Crystal  Case  Theory  Remark  ¹⁷O C_Q [MHz]
amorphous-phase InGaZnO4  O atom (bonded to 1 In and 2 Zn at 1.92 to 2.04 Å), defect-free quenched configuration #7  LAK on r²SCAN geometries  such values missed their lab check; a learned potential made the glass  5.49